DFT results

Q: What does r2SCAN give for CaBe(OH)4 [Cc, #9]?
A: The net spin moment is 0.00 μB/atom.

Task: estimate the r2SCAN+rVV10 result for LaThI [P63mc, #186].
Answer: net spin moment 0.00 μB/atom

Task: estimate the r2SCAN+rVV10 result for LiCd2InSe4 [I-42m].
Answer: net spin moment 0.00 μB/atom

Q: What does r2SCAN+rVV10 give for Pb2IBrF2 [P4mm, #99]?
A: The net spin moment is 0.00 μB/atom.

Task: estimate the r2SCAN+rVV10 result for Cs3Y2PdSb3 [Pmmn, #59].
Answer: net spin moment 0.00 μB/atom

Task: estimate the PBE result for PbCr2O4 [Fd-3m].
Answer: net spin moment 0.86 μB/atom

Task: estimate the r2SCAN+rVV10 result for Sr4N2Cl5 [Immm].
Answer: net spin moment 0.00 μB/atom

Q: What does r2SCAN give for BaGeO2(OH)2 [Fdd2]?
A: The net spin moment is 0.00 μB/atom.

Q: What does r2SCAN+rVV10 give for CoGeTe [Pbca, #61]?
A: The net spin moment is 0.00 μB/atom.

Q: What does r2SCAN+rVV10 give for Li2MgF4 [P4122, #91]?
A: The net spin moment is 0.00 μB/atom.

Q: What does r2SCAN give for K3Fe2O8 [R-3m]?
A: The net spin moment is 0.23 μB/atom.

Task: estimate the PBE result for Pr2Mo2Si4C [Cmmm, #65] (remark: 4f moments left out).
Answer: net spin moment 0.00 μB/atom

Task: estimate the r2SCAN+rVV10 result for KErS2 [R-3m] (remark: 4f moments left out).
Answer: net spin moment 0.00 μB/atom

Q: What does r2SCAN give for VTeSe [P3m1, #156] (remark: the magnetic order is undecided)?
A: The net spin moment is 0.42 μB/atom.

Q: What does r2SCAN give for Na3EuCl6 [R-3, #148] (remark: the magnetic order is undecided)?
A: The net spin moment is 0.60 μB/atom.

Q: What does r2SCAN+rVV10 give for CsAg2I3 [Cmcm, #63]?
A: The net spin moment is 0.00 μB/atom.